Compound, Symmetry, Case, Method, Maximum local spin moment [Bohr magnetons]
MgFeSiO4, Pnma, -, PBE+U, 3.750
Ag2MnO2F, P-3m1, -, r²SCAN, 3.870
Na2ScNiF7, Imma, -, PBE+U, 1.840
ilmenite-type MnSnO3, R-3, +0.75% uniaxial strain along [1-100], LDA, 4.723